First-principles data

MACE-MPA-0 (machine-learned potential) gives CdBAsO5 [P3121, no. 152] (remark: without LO-TO splitting) a highest phonon wavenumber at q = 0 (without LO–TO splitting) of 1087 1/cm. DFT-PBEsol predicts that KInTe [Cmcm, no. 63] (remark: without LO-TO splitting) has a highest phonon wavenumber at q = 0 (without LO–TO splitting) of 177 1/cm. PET-OMat-S (machine-learned potential) gives Ru3Ni2Cu [P4mm, no. 99] (remark: without LO-TO splitting) a highest phonon wavenumber at q = 0 (without LO–TO splitting) of 266 1/cm. GFN1-xTB (tight binding) gives AlB4N5 [I-4m2, no. 119] (remark: without LO-TO splitting) a highest phonon wavenumber at q = 0 (without LO–TO splitting) of 1091 1/cm. r2SCAN+D3(BJ) predicts that C3H6N2S [P21/c, no. 14] (pressurized to 1 GPa) (remark: doubtful: the cells may differ in a second way, such as a distortion that only some of them made, so their differences needn't come from the stated change; without LO-TO splitting) has a highest phonon wavenumber at q = 0 (without LO–TO splitting) of 3540 1/cm. MACE-MPA-0+D3(BJ) (machine-learned potential) predicts that Al2Se3S2 [Cm, no. 8] (remark: without LO-TO splitting) has a highest phonon wavenumber at q = 0 (without LO–TO splitting) of 447 1/cm. rVV10 predicts that C2H6Cl5TaS [Cmc21, no. 36] (remark: without LO-TO splitting) has a highest phonon wavenumber at q = 0 (without LO–TO splitting) of 3087 1/cm. PET-MAD-S 1.6 (machine-learned potential) predicts that LaLu2Co2B2O3 [I4/mmm] (remark: without LO-TO splitting) has a highest phonon wavenumber at q = 0 (without LO–TO splitting) of 542 1/cm. DFT-PBEsol gives Pt3Rh3Al2 [Pmmm] (remark: without LO-TO splitting) a highest phonon wavenumber at q = 0 (without LO–TO splitting) of 287 1/cm. PET-OMat-S (machine-learned potential) gives Ag2MnF6 [C2/m, no. 12] (remark: without LO-TO splitting) a highest phonon wavenumber at q = 0 (without LO–TO splitting) of 516 1/cm. SevenNet-l3i5 (machine-learned potential) predicts that SmSb2O4Cl [P4/mmm, no. 123] (remark: without LO-TO splitting) has a highest phonon wavenumber at q = 0 (without LO–TO splitting) of 510 1/cm. PET-OMat-S (machine-learned potential) gives Cd8S3Se4Te [P4/mmm, no. 123] (remark: without LO-TO splitting) a highest phonon wavenumber at q = 0 (without LO–TO splitting) of 221 1/cm.